Computed values

Task: estimate the r2SCAN+rVV10 with HSE06 band edges result for fluorine at the selenium position (FSe) in Mg2CdZnSe4 [I-42m, No. 121].
Answer: zero-phonon line for hole capture in charge state -1 1.84 eV, lattice relaxation energy for hole capture by the -1 charge state 0.83 eV, average phonon energy for hole capture in charge state -1 19 meV, classical activation energy for non-radiative capture of a hole by the defect with charge -1 0.31 eV, PL band maximum ħω_max for radiative capture of a VBM hole in charge state -1 1.01 eV and photoluminescence linewidth at 300 K for recombination of a valence-band hole with the defect in charge state -1 0.50 eV

Task: estimate the DFT-r2SCAN result for the Sr2GaSbO6(001) surface [I4/m, No. 87] (outermost layer GaSbO4, subsurface Sr2O2, from the bulk band edges).
Answer: CBM depth below vacuum 4.09 eV

Task: estimate the DFT-r2SCAN result for the Ruddlesden-Popper Sr2FeO4(101) surface (outermost layer a half layer of FeO, subsurface O).
Answer: work function 4.54 eV

Task: estimate the DFT-HSE06 result for the BeSiAsP(010) surface [Cc, No. 9] (outermost layer SiAs, subsurface BeP, from the bulk band edges).
Answer: CBM depth below vacuum 4.03 eV